Simulation summary

At the r2SCAN meta-GGA level, AsSe2 (C2, No. 5) shows a TDDFT reflectance at 58.4 nm of 8.5 %, a TDDFT reflectance at 30.4 nm of 0.21 %, a TDDFT absorption depth at 58.4 nm of 23.1 nm and a TDDFT absorption depth at 30.4 nm of 77.0 nm.
At the r2SCAN meta-GGA level, CaYIn6 (P4/mmm, No. 123) shows a TDDFT reflectance at 58.4 nm of 0.50 %, a TDDFT reflectance at 30.4 nm of 0.54 %, a TDDFT absorption depth at 58.4 nm of 33.8 nm and a TDDFT absorption depth at 30.4 nm of 18.5 nm.